Computed values

thallium protactinium oxide (TlPaO₄) (P4/nbm); hybrid DFT (HSE06); computed energy band gap 3.34 eV
cesium sodium thallium fluoride (Cs₂NaTlF₆) (Fm3̄m); hybrid DFT (HSE06); computed energy band gap 5.66 eV